| Formula | Symmetry | Theory | Result |
|---|---|---|---|
| Ca$_2$MgO$_2$Br$_2$ | I4/mmm, tetragonal | r2SCAN+rVV10 | electron density of states mass 0.82 m_e; effective density of conduction states at 300 K 1.9e+19 per cm³; distance to the next conduction band 0.29 eV; hole mass 1.6 m_e; hole density of states mass 3.1 m_e; effective density of valence states at 300 K 1.3e+20 per cm³ |
| Mg$_2$RuIrSn$_4$ | Amm2, orthorhombic | r2SCAN | formation energy -0.27 eV per atom |
| C$_{10}$H$_7$Cl$_2$NO | P-1, triclinic | r2SCAN+rVV10 | bulk over shear modulus 2.18; longitudinal sound speed 3.54 km/s; transverse sound speed 1.89 km/s; mean sound speed 2.11 km/s; Debye temperature 285 K; minimum lattice thermal conductivity 0.84 W/(m K) |
| Na2CaZrO4 | P2/m | r2SCAN + spin-orbit coupling | valence spin splitting 0.00 meV; valence spin splitting coefficient α 0.00 eV Å; conduction spin splitting 0.00 meV; conduction spin splitting coefficient α 0.00 eV Å |